compound	space group	system	functional	remark	result
AuAg3	C2/m	neutral Au monovacancy (VAu), 36-atom host supercell	MS-B86bl	-	N(E) within ~0.4 eV of EF 0.269 states/eV per atom
Ti5Ge2Sb	I4/mcm	neutral Sb-on-Ge antisite, 32-atom cell	LDA	-	N(E) within ~0.4 eV of EF 0.991 states/eV per atom
Sc12TiAl3	P4/mmm	neutral Ti-on-Al antisite (site 2 of 2), 32-atom cell	PBEsol	-	N(E) within ~0.4 eV of EF 1.368 states/eV per atom
Pd5AuAl6	P2/m	neutral Au-on-Pd antisite (AuPd) (site 2 of 3), 24-atom host supercell	optB88-vdW	-	N(E) within ~0.4 eV of EF 0.253 states/eV per atom
Ru7Ge2Si5	P4/mmm	Al-on-Si substitution (AlSi) (site 2 of 3), 20% Al-doped	LDA	-	N(E) within ~0.4 eV of EF 0.230 states/eV per atom
MgMoFe4	F-43m	neutral H interstitial, 24-atom cell	r2SCAN+rVV10	doubtful	N(E) within ~0.4 eV of EF 0.642 states/eV per atom; spin polarisation near the Fermi level 21.39 %; total magnetic moment per cell 32.01 μB; maximum atom-resolved spin moment 2.574 μB
Ta3B4	Immm	In-on-Ta substitution (InTa) (7-fold site), 6.67% In-doped	r2SCAN+D3(BJ)	-	N(E) within ~0.4 eV of EF 0.232 states/eV per atom
CrB-type NiB	-	Al-on-Ni substitution (AlNi), 1 in every 12 substituted	r²SCAN	-	N(E) within ~0.4 eV of EF 0.364 states/eV per atom
Cu3AsS4	I-42m	-	PBEsol	-	N(E) within ~0.4 eV of EF 0.257 states/eV per atom
YScGa	P4/nmm	Zr substituting for Y, 1 in 8	PBEsol	-	N(E) within ~0.4 eV of EF 1.246 states/eV per atom
MoSi2-type Au2Al	-	Mo-on-Al substitution (MoAl), 1 in every 9 substituted	MGGAC	-	N(E) within ~0.4 eV of EF 0.251 states/eV per atom; spin polarisation near the Fermi level 5.55 %; maximum atom-resolved spin moment 1.315 μB
HfZrCTe	P-3m1	W-on-Hf substitution (WHf), 1 in every 8 substituted	r²SCAN	-	N(E) within ~0.4 eV of EF 0.278 states/eV per atom
Ba2YFe3O8	P4/mmm	F-on-O substitution (FO) (site 3 of 3), 12.5% F-doped	HISS	not the ground state	N(E) within ~0.4 eV of EF 0.000 states/eV per atom; total magnetic moment per cell 14 μB; maximum atom-resolved spin moment 4.212 μB
Nb10Si7	P-31m	neutral Nb monovacancy (VNb) (site 2 of 3), 34-atom host supercell	r2SCAN-L	doubtful: the average over energy may be far from the value at the Fermi level itself, and can even change the other way	N(E) within ~0.4 eV of EF 0.513 states/eV per atom
A15 Ta3Au	Pm-3n	Co substituting for Au, 1 in 8	AM05	-	N(E) within ~0.4 eV of EF 1.103 states/eV per atom
LaMn2Al2C	P4/mmm	neutral C-on-Al antisite (CAl), 24-atom host supercell	mBEEF	-	N(E) within ~0.4 eV of EF 0.514 states/eV per atom; spin polarisation near the Fermi level 8.97 %; total magnetic moment per cell 18.22 μB; maximum atom-resolved spin moment 2.765 μB